With PW91, we obtain for the (001) surface plane of MnP-type platinum silicide (t_film = 6.0 Å) a surface formation energy of 1.51 J/m².
With PET-MAD-S 1.6 (machine-learned potential), we obtain for the (110) surface plane of AuAlGa in F-43m (t_film = 4.3 Å) a surface formation energy of 1.06 J/m².
With PBE, we obtain for the (10-10) surface of wurtzite CdS in P63mc (7.2 Å film) (remark: doubtful: it includes the strain energy of another functional's geometry) a surface formation energy of 0.31 J/m².
Calculations on the (11-20) surface plane of EuGe2-type calcium disilicide (t_film = 3.9 Å) with PBE yield a surface formation energy of 0.83 J/m².
Calculations on the (11-20) surface plane of Ge2SiC in P3m1 (t_film = 7.2 Å) with PET-OMAD-S (machine-learned potential) yield a surface formation energy of 0.81 J/m².
With PBEsol, we obtain for the (11-20) surface plane of BaAgAs in P63/mmc (t_film = 4.6 Å) a surface formation energy of 0.75 J/m².
Calculations on the (110) surface plane of ordered PbS0.5Se0.5 in P4/mmm (t_film = 11.9 Å) with LDA yield a surface formation energy of 0.32 J/m².
With PET-MAD-S 1.6+D3(BJ) (machine-learned potential), we obtain for the (11-20) surface plane of Na6SbBi in P-6m2 (t_film = 13.4 Å) a surface formation energy of 0.53 J/m².
With PBEsol, we obtain for the (11-20) surface of Ti2CN in R-3m (8.9 Å film) (remark: doubtful: it includes the strain energy of another functional's geometry) a surface formation energy of 3.66 J/m².
With LDA, we obtain for the (11-20) surface plane of potassium hexafluorobromate in R-3 (t_film = 7.6 Å) (remark: doubtful: it includes the strain energy of another functional's geometry) a surface formation energy of 0.15 J/m².
With r2SCAN, we obtain for the (001) surface plane of B1 hafnium monocarbide (t_film = 4.6 Å) (remark: doubtful: it includes the strain energy of another functional's geometry) a surface formation energy of 1.99 J/m². When HfC (phase not stated) is measured, the mean surface energy is 1.825 J/m² (1773 K, multiphase equilibrium).
Calculations on the (010) surface of RbBSe3 in P21/c (18.4 Å film) with SevenNet-l3i5 (machine-learned potential) yield a surface formation energy of 0.06 J/m².
With PBEsol, we obtain for the (11-20) surface plane of Mg3SSe2 in P3m1 (t_film = 8.3 Å) a surface formation energy of 0.52 J/m².
With PET-OMAD-S (machine-learned potential), we obtain for the (110) surface plane of InGa2P3 in Cmc21 (t_film = 7.8 Å) a surface formation energy of 0.71 J/m².
Calculations on the (101) surface plane of RhPt in P4/mmm (t_film = 20.3 Å) with PBE yield a surface formation energy of 1.74 J/m².
Calculations on the (10-10) surface plane of CoCu in P-3m1 (t_film = 8.6 Å) with PBEsol yield a surface formation energy of 2.17 J/m².
Calculations on the (110) surface of rock-salt BaS in Fm-3m (13.7 Å film) with PET-MAD-S 1.6 (machine-learned potential) yield a surface formation energy of 0.75 J/m².
Calculations on the (0001) surface plane of Li5Sn2 in R-3m (t_film = 19.8 Å) with PBEsol yield a surface formation energy of 0.82 J/m².
Calculations on the (110) surface of MnZnS2 in P4/mmm (9.8 Å film) with PET-OMat-S (machine-learned potential) yield a surface formation energy of 0.24 J/m².
With PET-MAD-S 1.6 (machine-learned potential), we obtain for the (001) surface plane of C54 titanium disilicide in Fddd (t_film = 10.7 Å) a surface formation energy of 1.96 J/m².
Calculations on the (100) surface plane of VNbO4 in Imm2 (t_film = 3.9 Å) with SevenNet-l3i5 (machine-learned potential) yield a surface formation energy of 0.41 J/m².
With PBE, we obtain for the (110) surface of Co in Fm-3m (6.1 Å film) (remark: doubtful: it includes the strain energy of another functional's geometry) a surface formation energy of 3.26 J/m². Experiment gives Co (Fm-3m) a mean surface energy of 2.282 J/m² (high temperature, near melting point).
With PET-OMat-S (machine-learned potential), we obtain for the (0001) surface plane of layered hexagonal aluminum nitride in P63/mmc (t_film = 18.8 Å) a surface formation energy of 0.75 J/m².
With PBEsol, we obtain for the (10-10) surface plane of Al2InGa3Sb6 in P31m (t_film = 6.6 Å) a surface formation energy of 0.53 J/m².
With revPBE, we obtain for the (010) surface plane of Ga2AlN3 in Imm2 (t_film = 4.8 Å) (remark: doubtful: it includes the strain energy of another functional's geometry) a surface formation energy of 1.79 J/m².
Calculations on the (100) surface plane of ZrTi5N6 in C2/m (t_film = 19.2 Å) with WC (remark: doubtful: it includes the strain energy of another functional's geometry) yield a surface formation energy of 1.75 J/m².
Calculations on the (111) surface plane of vacancy-ordered double perovskite cesium hexaiodostannate (t_film = 13.9 Å) with PBEsol (remark: doubtful: it includes the strain energy of another functional's geometry) yield a surface formation energy of 0.05 J/m².
With PBEsol, we obtain for the (111) surface plane of L12 NbRu3 (t_film = 6.7 Å) (remark: doubtful: it includes the strain energy of another functional's geometry) a surface formation energy of 2.67 J/m².
Calculations on the (11-20) surface of ZrTi2 in P-6m2 (4.7 Å film) with EAM (force field) yield a surface formation energy of 1.29 J/m².
With r2SCAN, we obtain for the (11-20) surface plane of sodium bismuth fluoride in R-3m (t_film = 4.0 Å) a surface formation energy of 0.29 J/m².
Calculations on the (010) surface plane of ordered PtS0.5SeTe0.5 in Cm (t_film = 3.8 Å) with PBE (remark: doubtful: it includes the strain energy of another functional's geometry) yield a surface formation energy of 0.54 J/m².
With PET-OMat-S (machine-learned potential), we obtain for the (11-20) surface plane of GaAl2PAs2 in P3m1 (t_film = 7.9 Å) a surface formation energy of 0.69 J/m².